{"compound": "the gas-phase ligand exchange Ir(hfac)(CO)2 + Al(CH3)3 → Ir(CH3)(CO)2 + Al(hfac)(CH3)2", "system": "hfac: hexafluoroacetylacetonate", "method": "transition-state theory with Eckart tunneling on ωB97M-V//ωB97X-D3(BJ)", "remark": "not checked against measurements; overstated, as the saddle lies below the reactants; the pair may be trapped as a complex", "log10 of the rate constant in cm³ molecule⁻¹ s⁻¹ (100 °C, high-pressure limit)": -17.0, "log10 of the rate constant in cm³ molecule⁻¹ s⁻¹ (200 °C, high-pressure limit)": -16.8, "log10 of the rate constant in cm³ molecule⁻¹ s⁻¹ (300 °C, high-pressure limit)": -16.5, "log10 of the rate constant in cm³ molecule⁻¹ s⁻¹ (400 °C, high-pressure limit)": -16.3}
{"compound": "reaction Ru(CH2CHCHCH2)(PhEt)* → Ru(cyclo[C(CHCH3)CHCHCHCHCH])(CH2CHCHCH2)* + H* on Ru(0001) precovered with 7.5 H per nm²", "system": "1.59 nm² cell, PhEt: ethylbenzene", "method": "rev-vdW-DF2", "zero-point correction to the forward barrier [eV]": -0.12}
{"compound": "SiF3–OZr(OH)3 molecule in water", "system": "dash indicates the target bond, before onset of attack", "method": "B3LYP-D4/C-PCM", "Si-O distance (bond to the leaving group) [Å]": 1.564}
{"compound": "cubic GaSb", "space_group": "F-43m", "system": "uniaxial tension along [100] superimposed on a constant hydrostatic pressure of 4 GPa, other stress components relaxed, stress and strain relative to the hydrostatic state", "method": "DFT-r2SCAN", "strain enthalpy (at 27.5% tensile strain) [meV/atom]": 403.0, "strain enthalpy (at 28.7% tensile strain) [meV/atom]": 431.1, "strain enthalpy (at 30% tensile strain) [meV/atom]": 457.8}
{"compound": "monoclinic ZrO2", "space_group": "P21/c", "system": "Ca on Zr's site next to N on O's site, charge +1, at a 3-fold site of O, C1 symmetry, local vibrational mode: the only one, mainly a stretch of O-N", "method": "PBEsol at r2SCAN's lattice", "remark": "its lab check passed, but had no case like this", "harmonic wavenumber [cm-1]": 1407}
{"compound": "GaN", "system": "substitutional cadmium on the gallium site next to substitutional phosphorus on the nitrogen site (Cd_Ga–P_N), charge 0, spin 1/2, about Cs symmetry, nucleus: Ga with 4 N at 1.92 to 1.96 Å, 5.04 Å from the atom with the most spin, mean of 2 alike", "method": "PBEsol on HSE06 geometries", "quadrupole coupling eQVzz/h of ⁶⁹Ga [MHz]": 8.47, "net spin on the atom (in its Voronoi cell) [electrons]": 0.006}
{"compound": "rock salt Al0.67Sc0.33N with As on 8.33% of the anion sites", "system": "0 GPa, Al32Sc16N44As4 quasirandom supercell, single configuration", "method": "r2SCAN+rVV10", "effective coordination number of Al": 4.8, "mean bond length of Al [Å]": 2.026, "effective coordination number of Sc": 5.5, "mean bond length of Sc [Å]": 2.210, "effective coordination number of As": 5.7, "mean bond length of As [Å]": 2.473}
{"compound": "clean bixbyite In2O3(111) surface", "system": "etch step *OH + *OH → *O + H2O(g) (H2O forming from OH and a neighbouring OH; once the site has reacted with 2 HBr), periodic slab with a lateral area of 1.78 nm²", "method": "RPBE//r2SCAN+rVV10", "remark": "not checked against measurements; a better way to the gas may need less; the initial surface may have a lower form", "overall barrier (largest rise from any state to a later one, desorption included) [eV]": 1.89}
{"compound": "Si-C bond rupture in the Si(OH)3-CF3 model cluster by OH⁻(aq), representing a pristine or plasma-processed low-k film", "system": "associative pathway, 3 additional explicit waters, etchant concentration 1 mol/L", "method": "PBE0-D3(BJ)/SMD//B3LYP-D4", "remark": "this method missed its lab check", "Gibbs energy of the reactant complex relative to the separated reactants (25 °C) [kJ/mol]": -34.5, "Gibbs energy of the first transition state relative to the separated reactants (Si-O forms and H transfer, 25 °C) [kJ/mol]": 19.5, "Gibbs energy of the intermediate relative to the separated reactants (adduct, 25 °C) [kJ/mol]": -28.5, "Gibbs energy of the second transition state relative to the separated reactants (Si-C breaks and H transfer, 25 °C) [kJ/mol]": 14.4, "Gibbs energy of the product complex relative to the separated reactants (25 °C) [kJ/mol]": -123.3}
{"compound": "amorphous Si3N4 surface terminated with 4.3 NH2 and 4.3 NH per nm²", "system": "etch step (*N)3Si(OH) + H2O(g) → (*N)2Si(OH)2 + *NH (H2O breaking the Si-N back bond), attack on the 1.77 Å bond of the Si with pre-reaction bonds to O (1.65 Å) and N (1.74, 1.75, 1.77 Å), in a cell of 1.16 nm²", "method": "r2SCAN+rVV10", "remark": "one patch of a glass that a learned potential made; one site of one small amorphous model; the surface is metastable, as it has a lower form", "Hirshfeld charge of the reacting Si atom (at the transition state) [e]": 0.49, "Hirshfeld charge of the reacting O atom (at the transition state) [e]": -0.29, "Hirshfeld charge of the reacting H atom (at the transition state) [e]": 0.07}
{"compound": "AcBbA BcCaB-stacked bilayer Al2Se3 (α-In2Se3 structure) with the tetrahedral sides facing each other", "system": "stacking listed bottom to top, anions in uppercase", "method": "r2SCAN+rVV10", "remark": "not checked against measurements", "interlayer spacing between the facing atomic planes [Å]": 3.366, "electrostatic potential step (vacuum above minus below) [mV]": 7.7, "interlayer shear mode of rigid layers [cm-1]": 12.9, "interlayer breathing mode of rigid layers [cm-1]": 25.6, "mean electrostatic potential at the upper layer's atoms minus the lower's [mV]": 5.3, "electron transfer from the lower layer to the upper [×10¹² cm⁻²]": 0.05}
{"compound": "tetragonal ordered Ga0.5Al0.5Sb", "space_group": "P-4m2", "system": "interstitial nitrogen atom (N_i), atomically ordered alloy", "method": "DFT-HSE06", "remark": "a lower state may be missing; this method missed its lab check on levels", "zero phonon line (hole capture at charge -1) [eV]": 0.57, "relaxation energy (hole capture at charge -1) [eV]": 0.29, "classical barrier to nonradiative capture (hole capture at charge -1) [eV]": 0.07}